With MACE-MPA-0 (machine-learned potential), we obtain for Ni2PI in Pmn21 a formation energy of -0.18 eV/atom. With DFT-PBEsol, we obtain for Nb2AsP in Pc a formation energy of -0.91 eV/atom.